Formula & Space group & Case & Method & Remark & Result \\
\hline
(110)-oriented BaPdIn surface & P2_13 & 10.1 Å thick film & PBEsol & - & electronic DOS in a window of about ±0.2 eV centered on the Fermi energy 0.658 states/eV per atom \\
IrCu8 & I4/mmm & - & rMS-RPBEl & - & electronic DOS in a window of about ±0.2 eV centered on the Fermi energy 0.474 states/eV per atom \\
(11-20)-oriented ordered Sn0.25Ge0.75 surface & R-3 & 10.3 Å thick film & r2SCAN+SOC & - & electronic DOS in a window of about ±0.2 eV centered on the Fermi energy 0.305 states/eV per atom \\
(11-20)-oriented VNiGa surface & P-6m2 & 10.1 Å thick film & MS-PBEl & - & electronic DOS in a window of about ±0.2 eV centered on the Fermi energy 1.068 states/eV per atom \\
Ca5Mg & P-6m2 & (11-20) surface, 3.8 Å film & r2SCAN+D3(BJ)-ATM & - & electronic DOS in a window of about ±0.2 eV centered on the Fermi energy 1.301 states/eV per atom \\
Ta2Rh3 & Fdd2 & - & r2SCAN+SOC & - & electronic DOS in a window of about ±0.2 eV centered on the Fermi energy 0.641 states/eV per atom \\
Zr4AuAg & P4/mmm & - & r2SCAN+D3(BJ) & - & electronic DOS in a window of about ±0.2 eV centered on the Fermi energy 0.488 states/eV per atom \\
CrMo2CN2 & P-6m2 & - & HSE06 & - & electronic DOS in a window of about ±0.2 eV centered on the Fermi energy 0.414 states/eV per atom \\
(100)-oriented Ta2NbMo5 surface & I4/mmm & 4.5 Å thick film & PBEsol & - & electronic DOS in a window of about ±0.2 eV centered on the Fermi energy 1.227 states/eV per atom \\
FrGaP & Immm & - & PBEsol & - & electronic DOS in a window of about ±0.2 eV centered on the Fermi energy 0.269 states/eV per atom; Hill shear modulus 13.05 GPa; isotropic Young's modulus in the Voigt–Reuss–Hill (VRH) scheme 32.92 GPa; ν_VRH 0.261; aggregate compressional wave velocity VP 2.716 km s⁻¹; polycrystalline transverse sound velocity 1.544 km s⁻¹ \\
MnNb2S6 & C2/m & - & r2SCAN & not the ground state & electronic DOS in a window of about ±0.2 eV centered on the Fermi energy 0.268 states/eV per atom; spin polarization around the Fermi energy -60.96 %; largest on-site spin moment 3.236 μB \\
(100)-oriented V5Al2 surface & C2/m & 13.7 Å thick film & PBEsol & - & electronic DOS in a window of about ±0.2 eV centered on the Fermi energy 1.040 states/eV per atom \\
(101)-oriented Sc5ZrIn4 surface & P4/mmm & 9.7 Å thick film & HSE06 & - & electronic DOS in a window of about ±0.2 eV centered on the Fermi energy 0.602 states/eV per atom \\
MgRuO4 & - & slab cut parallel to the (001) plane, film thickness ~10 Å, plane indexed on the ordered lattice, Se replacing the outermost O atoms & PBEsol & doubtful: the cells may be in different spin or electronic states, so their differences needn't come from the stated change & electronic DOS in a window of about ±0.2 eV centered on the Fermi energy 0.495 states/eV per atom \\
(100)-oriented TaWAu surface & P4/nmm & 6.6 Å thick film & r2SCAN+SOC & - & electronic DOS in a window of about ±0.2 eV centered on the Fermi energy 0.719 states/eV per atom \\
ordered Zr0.25Ti0.75Te2 & R-3m & two-dimensional structure, 2-layer stack & mTASK & doubtful & electronic DOS in a window of about ±0.2 eV centered on the Fermi energy 0.203 states/eV per atom \\
(110)-oriented LaYAl2 surface & P4/mmm & 5.2 Å thick film & HSE06 & - & electronic DOS in a window of about ±0.2 eV centered on the Fermi energy 0.613 states/eV per atom \\
(100)-oriented Sc5SbTe4 surface & I4/m & 9.2 Å thick film & HISS & - & electronic DOS in a window of about ±0.2 eV centered on the Fermi energy 0.482 states/eV per atom \\
(11-20)-oriented LaPdGaAl surface & R3m & 6.4 Å thick film & PBEsol & - & electronic DOS in a window of about ±0.2 eV centered on the Fermi energy 0.901 states/eV per atom \\
YGeS & P4/nmm & (101) surface, 10.3 Å film & r2SCAN+D3(BJ) & doubtful & electronic DOS in a window of about ±0.2 eV centered on the Fermi energy 0.198 states/eV per atom \\
(10-10)-oriented MgYAl surface & P6_3/mmc & 17.4 Å thick film & r2SCAN & - & electronic DOS in a window of about ±0.2 eV centered on the Fermi energy 0.611 states/eV per atom \\
(100)-oriented Ag3Cu surface & P4/nmm & 8.5 Å thick film & vdW-DF-C09 & - & electronic DOS in a window of about ±0.2 eV centered on the Fermi energy 0.356 states/eV per atom \\
(001)-oriented Hf2NbC3 surface & I4/mmm & 13.6 Å thick film & PBEsol & - & electronic DOS in a window of about ±0.2 eV centered on the Fermi energy 0.203 states/eV per atom \\
YbPdZn & - & slab cut parallel to the (001) plane, thickness: approx. 8 Å & r2SCAN & - & electronic DOS in a window of about ±0.2 eV centered on the Fermi energy 0.447 states/eV per atom \\